Computed values

| formula | symmetry | observed | theory | remark | formation energy [eV/atom] |
|---|---|---|---|---|---|
| Y2ScGaAlN5 | Cm | - | PBE | doubtful: it includes the strain energy of another functional's geometry | -1.2 |
| ordered Hf₂.₅Zr₀.₅GaN | Cm | - | PET-MAD-S 1.6 (machine-learned potential) | - | -1.1 |
| Ni₄PtIrCo₂Si₈ | Pm | - | PET-OMat-S (machine-learned potential) | - | -0.5 |
| WTiN2 | P-3m1 | - | RPBE | doubtful: it includes the strain energy of another functional's geometry | -0.7 |
| ZrRuP | Pnma | - | PET-MAD-S 1.6 (machine-learned potential) | - | -1.2 |
| VHf₂C₃ | P2/m | - | PBEsol | doubtful: it includes the strain energy of another functional's geometry | -0.7 |
| ordered Li₂MgSi₀.₅Ge₀.₅O₄ | Pm | - | LDA | doubtful: it includes the strain energy of another functional's geometry | -2.6 |
| ordered Mg₀.₂₅Zn₀.₅Cd₀.₂₅O | Pm | - | LDA | doubtful: it includes the strain energy of another functional's geometry | -1.8 |
| InScLa₂O₆ | P2₁/c | - | MACE-MPA-0+D3(BJ) (machine-learned potential) | - | -3.3 |
| Pd₄TiTe₆Se₄ | P3m1 | - | PBE | doubtful: it includes the strain energy of another functional's geometry | -0.3 |
| Al3BiO6 | R3 | - | PBE | - | -2.4 |
| Ni₃Tc | Pm-3m | - | r²SCAN | doubtful | 0.1 |
| MoTiN₂ | P-3m1 | - | LDA | doubtful: it includes the strain energy of another functional's geometry | -1.4 |
| ordered In₀.₅Ga₀.₅AlSe₃ | R3 | - | PET-OMAD-S (machine-learned potential) | - | -0.6 |
| ordered Sn₀.₅Ge₀.₂₅Si₀.₂₅ | Pmm2 | - | r²SCAN | doubtful: it includes the strain energy of another functional's geometry | 0.1 |
| MnP-type NiSi | Pnma | formation enthalpy -20.5 kcal/mol, or -0.444 eV/atom (298 K, listed as formation energy) | PBEsol | doubtful: it includes the strain energy of another functional's geometry | -0.6 |
| Ni₃Co₂Fe | C2/m | - | PBEsol | - | 0.0 |
| InScYN₃ | P3m1 | - | PET-OMAD-S (machine-learned potential) | - | -1.2 |
| ordered LiTa₀.₅Nb₀.₅O₃ | R3 | - | LDA | doubtful: it includes the strain energy of another functional's geometry | -2.9 |
| Cs2SnBr2I4 | Imm2 | - | SevenNet-0+D3(BJ) (machine-learned potential) | - | -1.4 |
| Cs₂H₂SeSO₈ | Pc | - | PBE | doubtful: it includes the strain energy of another functional's geometry | -1.3 |
| AlBP₂ | Imm2 | - | PET-OMat-S (machine-learned potential) | doubtful: it includes the strain energy of another functional's geometry | -0.1 |
| ordered Ta₀.₅Nb₀.₅WSO₃ | Cm | - | PBE | - | -1.7 |
| ordered K₂.₅Na₀.₅SbO₄ | P2 | - | MACE-MPA-0+D3(BJ) (machine-learned potential) | - | -1.8 |